Calculated properties

gaseous ReO(OH), name: hydroxooxorhenium by ωB97M-V//ωB97X-D3(BJ) (remark: the singlet is spin-contaminated, so the true gap is probably about twice this) → ΔE_elec(singlet − triplet) 0.37 eV
gaseous PtOF⁻, triplet, anion of: fluorooxoplatinum by r²SCAN-D4//ωB97X-D3(BJ) (remark: the singlet is spin-contaminated, so the true gap is probably about twice this) → ΔE_elec(singlet − triplet) 0.31 eV